Computed values

B6P (R-3m) | DFT-r2SCAN | rms displacement along one axis (B, 0 K) 5.0 pm | rms displacement along one axis (B, 300 K) 5.6 pm | rms displacement along one axis (P, 0 K) 3.8 pm | rms displacement along one axis (P, 300 K) 4.9 pm
cubic GaN, free holes | HSE06 with spin–orbit coupling | Seebeck coefficient at 300 K (doping 1e+18 per cm³) 626 μV/K | Seebeck coefficient at 300 K (doping 1e+19 per cm³) 428 μV/K | Seebeck coefficient at 300 K (doping 1e+20 per cm³) 236 μV/K | Seebeck coefficient at 300 K (doping 1e+21 per cm³) 79 μV/K
CdSc2S4 (Fd-3m), electrons | HSE06 with spin–orbit coupling | highest power factor over relaxation time (300 K) 2.2 ×10¹⁰ W/(m K² s) | highest power factor over relaxation time (600 K) 5.9 ×10¹⁰ W/(m K² s) | highest power factor over relaxation time (900 K) 11 ×10¹⁰ W/(m K² s)
CeSc3(BO3)4 (R32) | r²SCAN+U and HSE06 (remark: signs depend on the cell's orientation) | piezoelectric stress coefficient (e11) -0.87 C/m² | piezoelectric stress coefficient (e14) 0.40 C/m²
BiLiSr (Pnma), free holes | HSE06 with spin–orbit coupling | highest power factor over relaxation time (with a coefficient of at least 100 microvolt per K, 300 K) 2.6 ×10¹⁰ W/(m K² s)
Ag2GeHgS2Te2 (C2) | HSE06 with spin–orbit coupling | undoped Seebeck coefficient (600 K) -423 μV/K | undoped Seebeck coefficient (900 K) -300 μV/K
AlGaO2 (R-3m) | HSE06 with spin–orbit coupling | undoped Seebeck coefficient (a, 300 K) 202 μV/K | undoped Seebeck coefficient (a, 600 K) 108 μV/K | undoped Seebeck coefficient (a, 900 K) 65 μV/K | undoped Seebeck coefficient (c, 300 K) -132 μV/K | undoped Seebeck coefficient (c, 600 K) -225 μV/K | undoped Seebeck coefficient (c, 900 K) -251 μV/K
CuGe4O12Tb2 (P-1) | DFT-r2SCAN | mean on site force constant (Tb) 248 N/m | mean on site force constant (Cu) 206 N/m | mean on site force constant (Ge) 581 N/m | mean on site force constant (O) 268 N/m
Cs2Li2TiO4 (P-1) | DFT-r2SCAN | highest phonon frequency 799 cm-1 | highest longitudinal phonon frequency at gamma 799 cm-1 | mean phonon frequency 313 cm-1 | Debye temperature of the mean phonon frequency 601 K | widest phonon gap 68 cm-1 | zero point energy 58.3 meV/atom
NiO8P2Sn (P21/m) | r²SCAN+U | rms displacement at 298 K (Ni, a) 0.077 Å | rms displacement at 298 K (Ni, b) 0.077 Å | rms displacement at 298 K (Ni, c) 0.076 Å | rms displacement at 298 K (Sn, a) 0.065 Å | rms displacement at 298 K (Sn, b) 0.064 Å | rms displacement at 298 K (Sn, c) 0.067 Å
zincospiroffite (O8Te3Zn2) | DFT-r2SCAN | highest polar longitudinal frequency 761 cm-1
CdMg3Te4 (P-43m), free carriers (electrons) | HSE06 with spin–orbit coupling | Seebeck coefficient at 300 K (doping 1e+18 per cm³) -272 μV/K | Seebeck coefficient at 300 K (doping 1e+19 per cm³) -106 μV/K | Seebeck coefficient at 300 K (doping 1e+20 per cm³) -40 μV/K